First-principles data

Crystal  Space group  Method  Theoretical band gap [eV]
rubidium hexachlorotechnetate  Fm-3m  DFT-HSE06  3.1